DFT results

* GeSi2N4 (Imma), Bi substituting for Ge, 1 in 4: PET-MAD-S 1.6 (machine-learned potential) substitution energy 5.87 eV
* CrSiTe$_3$ (R-3, No. 148): rev-vdW-DF2 volume 27.3 Å³/atom
* Br$_{12}$Cs$_3$Pb$_4$Tl (Pm, No. 6): revPBE hole mass (harmonic mean over directions) 3.132 m_e
* HfTe$_4$V (P2/m, No. 10), two-dimensional structure, 1L nanosheet: LDA net moment 0.22 μB/atom
* (100) high-temperature tetragonal NbO$_5$P surface, film thickness 16.1 Å: PBE0@PBE calculated smallest direct gap 5.396 eV
* Fe2CoNi2 (Cm), Mn substituting for Fe (next to 2 Co, 4 Fe and 6 Ni), 25% Mn: PBE (remark: doubtful: the average over energy may be far from the value at the Fermi level itself, and can even change the other way) density of states within about 0.4 eV of the Fermi level 1.141 states/eV per atom
* (11-20) CrCuS$_2$ surface (R3m, No. 160), film thickness 5.2 Å: PET-OMat-S (machine-learned potential) surface energy 0.62 J/m2
* BaO$_6$Sb$_2$ (P-31m, No. 162), neutral vacancy on the O sublattice (V$_{O}$), 27-atom supercell, elemental reference states: r2SCAN+D3(BJ) (remark: doubtful: it includes the strain energy of another functional's geometry) defect formation energy 4.14 eV